Computed values

crystal & symmetry & system & functional & remark & result \\
\hline
monoclinic HfO2 & P21/c & N on O's site next to interstitial F, charge -1, spin 1/2, on the O site with 3 Hf at a mean 2.08 Å, about C1 symmetry, nucleus: F with 1 N at 2.15 Å, 3 Hf at 2.20 to 2.57 Å and 3 O at 2.34 to 2.46 Å, part of the defect, 2.15 Å from the atom with the most spin & PBEsol on HSE06 geometries & this charge is never the stable one; in a test radical the isotropic part was over 25% off the all-electron value & ¹⁹F isotropic hfc constant 508 MHz; b(¹⁹F) in A∥ = a + 2b 168 MHz \\
amorphous In-Ga-Zn-O (In:Ga:Zn = 1:1:2) & - & In atom (bonded to 6 O; 3.91 Å from the defect) at interstitial H (charge -1; as H on metal; nearest metals In at 1.8 Å, In at 1.9 Å, Zn at 2.2 Å, Zn at 2.9 Å and Zn at 3.2 Å) & LAK on r²SCAN geometries & such values missed their lab check, which had only other elements; a learned potential made the glass; usually not the lowest form at this charge; includes a lasting rearrangement of the glass & ¹¹⁵In nuclear quadrupole coupling constant (C_Q) -193 MHz \\
SiO$_2$/strained-Si$_{0.75}$Ge$_{0.25}$(001) (in-plane lattice constant of Si) & - & O atom (bonded to 2 Si at 1.64 to 1.65 Å with an angle of 152°; 1.5 Å from the defect's centre; 1.0 Å into the amorphous SiO2 from the interface) at a Ge vacancy (charge 0; 0.5 Å into the Si0.75Ge0.25 from the interface) in a stack & r²SCAN ΔSCF on HSE06 geometries & atoms' shifts narrowly missed their lab check; one small model of the interface; the alloy is an ordered stand-in; atoms move off their sites & ΔBE(O 1s) vs. the interior mean of defect-free amorphous SiO$_2$ -0.58 eV \\
NiSi(010) (clean surface, Pnma indexing, b = shortest axis) & - & adsorbed atomic H, 0.89 nm⁻² coverage & r²SCAN on r²SCAN+rVV10 geometries & the thin slab distorts; the surface is metastable, as it has a lower form & electron work function (EWF) with adsorbate 4.76 eV \\